Calculated properties

According to DD-PBE0 on HSE06 geometries, the (Ca_Ga + Zn_Ga) complex in α-GaN (charge -1, spin 1/2, about Cs symmetry, nucleus: N with 3 Ga at 1.91 to 1.92 Å and 1 Zn at 2.00 Å, 3.11 Å from the atom with the most spin, mean of 2 alike) has an a_iso(¹⁴N) of 1.93 MHz, a ¹⁴N dipolar HFCC A_dip (A∥ = A_iso + 2A_dip) of 1.66 MHz, a ¹⁴N NQCC of -0.73 MHz and a net unpaired spin inside the atomic Voronoi polyhedron of 0.028 electrons.
At the DFT-HSE06 level, the point defect Mn_La in hexagonal La2O3 (space group P-3m1) (charge -1, spin 5/2, about C3v symmetry, nucleus: Mn with 4 O at 2.08 to 2.15 Å, part of the defect and with the most spin) (remark: transition-metal guests' couplings missed their lab check; the orbital term is left out, and may be large) shows an isotropic ⁵⁵Mn HFC a_iso of -117 MHz and an A_aniso(⁵⁵Mn) (A∥ = A_iso + 2A_aniso) of -1.84 MHz.
At the r2SCAN on HSE06 geometries level, the (Be_Al + Ge_Al) complex in wurtzite AlN (space group P63mc) (charge -1, spin 1/2, about Cs symmetry, nucleus: Ge with 4 N at 1.95 to 2.00 Å, part of the defect and with the most spin) (remark: this charge is never the stable one) shows a net unpaired spin inside the atomic Voronoi polyhedron of 0.263 electrons.
According to r2SCAN + one-dimensional multiphonon theory with HSE06 coupling, the point defect V_Al in theta-Al2O3 (Al sublattice position coordinated by 4 O atoms, mean separation 1.77 Å, total spin magnetization 2 μB (charge state -1), 1 μB (charge state -2), metastable state of the -2 defect) (remark: other routes probably dominate; such values missed their lab check badly, and real capture can be far faster) has a direct multiphonon-emission cross section for valence-band hole capture at 300 K, q = -2 of 2.7e-15 cm².
According to HSE06 on r2SCAN geometries, a Ga atom (bonded to 4 O; 3.60 Å from the defect) at an O vacancy (charge +2; the missing O was bonded to 1 In and 2 Ga; nearest metals Ga at 2.1 Å, Ga at 2.4 Å, In at 2.5 Å, Ga at 3.6 Å and Ga at 3.6 Å) in amorphous In-Ga mixed oxide with a molar In-to-Ga ratio of 1:5 (remark: such values missed their lab check; a learned potential made the glass; includes a lasting rearrangement of the glass) has a nuclear quadrupole coupling constant C_Q of ⁷¹Ga of -21.7 MHz.
At the binary-encounter-Bethe (BEB) theory on G0W0 levels//ωB97X-D3(BJ) level, gaseous AlOCl (name: chlorooxoaluminium) (remark: this method missed its lab check) shows a peak value of the total electron ionisation cross-section Q_ion of 7.96 Å².
At the rev-vdW-DF2 level, the reaction Rh(C2H4)2(Cp)* → Rh(C2H4)2* + (Cp)* on Rh(100) (remark: this method missed its lab check; an adsorbate's ring lies on the surface, and has nearly left its metal; the barrier may be too low, as DFT didn't follow the whole path) shows an ETS − EIS, with the adsorbed reactant as initial state of 0.21 eV.
At the ωB97M-V//ωB97X-D3(BJ) level, the gas-phase ion-pair formation e⁻ + La(NMe2)3 → La(NMe2)2⁺ + NMe2⁻ + e⁻ (remark: not checked against measurements) shows a 0 K thermochemical threshold energy of 7.53 eV.
According to r2SCAN+rVV10, lanthanum-doped HfO2 in the polar Pca2_1 phase, La on 6.25% of cation sites with compensating V_O on 1.56% of O sites ((001) thin film, in-plane biaxial strain 0%, one Hf30La2O63 quasirandom supercell, homogeneous ferroelectric switching with the path passing through the tetragonal polymorph) (remark: this method missed its lab check; the tetragonal structure is distorted; real films switch at far lower fields) has a theoretical intrinsic coercivity from the steepest slope of the polarization-reversal path, forward of 13.8 MV/cm and an intrinsic switching field from the maximum slope of the energy path, backward of 10.2 MV/cm.
According to r2SCAN+rVV10//rev-vdW-DF2, SiHI2 adsorbed on Si-terminated NbSi2(10-12) precovered with 3.9 N(CH3)2 per nm² (1.53 nm² cell) (remark: the same calculation in rev-vdW-DF2 missed its lab check on clean surfaces; the surface itself rearranges; a bond is so stretched that an adsorbate may be little more than its pieces; the layer rearranges into a higher form than its reference, and a lower one may exist; an adsorbed state may be short-lived) has a formation energy (gas-phase references: HI, SiH4, H2) of -2.07 eV and an adsorption energy relative to that on the clean surface (positive = destabilized) of 0.55 eV.
At the optB88-vdW on rev-vdW-DF2 geometries level, an ordered monolayer of the phosphonic acid C11H25O3P (R-PO(OH)2 → RPO3H* + ½ H2, R = undecyl) on adsorbate-free Al(111) surface (remark: not checked against measurements; a thicker slab binds a little more weakly; a small difference, which magnifies errors) shows a reaction energy ΔEr per molecule inserted into the monolayer (from 3.63 to 4.15 molecules/nm², negative if downhill) of -4.0 eV and a reaction energy ΔEr per molecule inserted into the monolayer (from 4.15 to 4.84 molecules/nm², negative if downhill) of -3.4 eV.
At the DFT-HSE06 level, substitutional N on an O site near the amorphous HfO2/amorphous InGaZn4O7 interface (site in the amorphous HfO2 film, 1.7 Å off interface 2, CN = 3 (Hf)) (remark: one site in one model; includes a wider rearrangement of the stack; not converged with the cell's size; this method missed its lab check) shows an effective electron correlation energy, U_eff, of the defect in charge state +4 of 0.91 eV.
According to optB88-vdW//rev-vdW-DF2, N2O adsorbed on Ru(0001) with an O precoverage of 9.8 nm⁻² (1.02 nm² of surface per periodic cell) (remark: the same calculation in rev-vdW-DF2 missed its lab check on clean surfaces; an adsorbed state may be short-lived) has an adsorption energy relative to that on the clean surface (positive = destabilized) of 0.49 eV.
At the B3LYP-D4/C-PCM level, the oxidation of the Si–Si bond in the silicon cluster model Si(OH)3-SiH2SiH3 by HO2⁻ in aqueous solution (3 extra explicit H2O, [etchant] = 1 M, multistep oxidation pathway) (remark: this method missed its lab check) shows an increase in Gibbs energy at 25 °C across the pair of points setting the barrier in ωB97M-V of 43.1 kJ/mol.
According to LC-ωPBE-D3(BJ)/SMD//B3LYP-D4, Ti-O bond breaking by OH⁻(aq) in TiO2 modeled as a Ti(OH)3-OTi(OH)3 cluster (4 extra explicit H2O, [etchant] = 1 M, hydrolysis pathway) (remark: this method missed its lab check; includes the metal's uptake of water; the metal may hold too few waters; forms with a further bridge, which can be much lower, were left out) has a complexation free energy at 25 °C (reactant complex minus separated reactants) of -43.7 kJ/mol, a Gibbs free energy of activation for Ti–O bond cleavage at 25 °C relative to the separated reactants of -5.7 kJ/mol and a product-complex free energy at 25 °C, referenced to the free reactants of -15.1 kJ/mol.
At the RPBE//r2SCAN+rVV10 level, the reaction Mg-O-H* + GaMe3 → Mg-O-GaMe2* + CH4 (next cycle's ligand exchange; following O-H* + MgCp2 → O-Mg(C5H5)* + CpH and then O-Mg(C5H5)* + H2O → O-Mg(OH)* + CpH; the grafted Mg is bonded to two O and one OH of the surface) on α-cristobalite SiO2(101) surface with 4.9 single silanol groups/nm² (calculated in a cell of 1.63 square nanometers) (remark: r2SCAN+rVV10 missed its lab check on barriers; a higher saddle may lie on the way; the starting surface has a lower form) shows an activation energy Ea measured from the adsorbed state of 1.33 eV, a TS energy relative to isolated reactants of 0.90 eV and a transition-state energy relative to the adsorbed products of 1.48 eV.